First-principles data

Task: estimate the r2SCAN+rVV10 result for a KBr(110)/Ga₂AsP(100) [zincblende (110)] junction.
Answer: work of separation 0.26 J/m², shortest distance across 2.57 Å and interface dipole -1.09 eV

Task: estimate the r2SCAN with HSE06 band edges result for the Zr₃Cu₄Si₂/H-terminated diamond(100) contact (remark: this method failed its lab check).
Answer: electron barrier 4.83 eV and hole barrier 0.46 eV

Task: estimate the r²SCAN result for amorphous Ga2O3 on SiGe (remark: a learned potential made the glass; this method failed its lab check).
Answer: insulator density 4.987 g/cm³ and insulator's optical permittivity 3.396

Task: estimate the r2SCAN+rVV10 result for a TiB₂(0001)/Cu₃Al(100) junction.
Answer: work of separation 4.31 J/m², shortest distance across 2.49 Å and contact potential -0.03 eV

Q: What does r²SCAN give for Mg in hcp Co at 800 K?
A: The free energy of segregation to grain boundaries is -0.422 eV, the segregation energy at the deepest site is -0.525 eV and the volume added per dissolved atom is 5.274 Å³.

Experimentally, Ir on Ga2O3 (β) has a Schottky barrier for electrons of 1.29 eV (n-type, e-beam evaporated contact, ideality factor 1.45, I-V).
Q: What does r2SCAN+rVV10 with HSE06 band edges give for Ir(111) deposited on Ga₂O₃(010) (β-gallia type)?
A: The electron barrier is 1.39 eV.

Q: What does HSE06 + SOC give for In0.25Al0.75As0.625Sb0.375/AlAs0.25Sb0.75 on AlAs0.25Sb0.75(110)?
A: The electron barrier from the first layer into the second is 0.265 eV, the hole barrier from the first layer into the second is -0.034 eV, the calculated first layer's gap is 1.247 eV and the calculated second layer's gap is 1.478 eV.

Q: What does r2SCAN+rVV10 give for an AlInN₂(100) [wurtzite (11-20)]/InVO₄(011) junction?
A: The work of separation is 2.34 J/m², the shortest distance across is 1.75 Å and the interface dipole is -1.16 eV.

Q: What does r2SCAN with HSE06 band edges give for the Pt₅Ga₃/diamond(110) contact (remark: this method failed its lab check)?
A: The electron barrier is 4.18 eV and the hole barrier is 1.12 eV.

Q: What does r2SCAN+rVV10 give for a V₃B₂(100)/cubic GeTe(100) junction?
A: The shortest distance across is 2.12 Å and the interface dipole is -0.59 eV.

Task: estimate the r2SCAN+rVV10 result for I4/mcm Cr5B3(001) on Cmcm InI(010) (remark: this method failed a lab check: work of separation).
Answer: work of separation 1.78 J/m²

Experimentally, the interface of GaAs with AlAs has a conduction band offset of 0.29 eV (AlAs's edge is the higher, 300 K).
Task: estimate the HSE result for GaAs(100)/AlAs(100), lattice match 2 (remark: this method missed its lab check).
Answer: conduction offset (film less substrate) -0.10 eV